Computed values

formula	case	functional	remark	quadrupole coupling C_Q of ⁷¹Ga [MHz]	field-gradient asymmetry η
a-InGaZnO4	Ga atom (bonded to 4 O at 1.82 to 1.86 Å), non-defective cell, melt-quench realization 3	DFT-r2SCAN	such values missed their lab check; a learned potential made the glass; the sign means little, as η is near 1	-13.6	0.91